crystal	symmetry	case	method	remark	result
orthorhombic potassium gold sulfide KAuS2	Cmcm	-	r2SCAN	-	ΔHf -0.66 eV/atom
tetragonal strontium ruthenium molybdenum oxide Sr3RuMoO7	I4mm	-	r2SCAN	-	calculated density 5.95 g/cm³; decomposition energy (negative if stable) 98 meV/atom; E_coh per atom 5.58 eV/atom; DOS at EF 0.22 per eV per atom
orthorhombic rubidium nickel sulfide RbNi4S4	Cmmm	-	r²SCAN+rVV10	-	volume 20.6 A^3/atom
tetragonal barium neodymium chromium oxide BaNdCr2O6	P4/mmm	-	PBE	4f moments left out	net spin moment 0.00 μ_B/atom
ThIBr	R3m	-	HSE06	-	computed minimum direct band gap 1.38 eV
tetragonal K2InBrF4	P4/mmm	-	r2SCAN	-	calculated density 4.11 g/cm³; decomposition energy (negative if stable) 61 meV/atom; E_coh per atom 3.76 eV/atom
monoclinic Cs2MnP2O7	Cm	-	HSE06	-	computed bandgap energy 4.55 eV
Cr6Ni16Si7 G phase	-	double counting: fixed, kelvin: 600	PBEsol+DMFT at 600 K with a fixed double counting, paramagnetic	-	charge gap of the paramagnetic DMFT solution 0.0 eV; largest screened local moment along one axis from paramagnetic DMFT 4.0 μ_B; largest DMFT instantaneous on-site magnetic moment (z component) 4.13 μ_B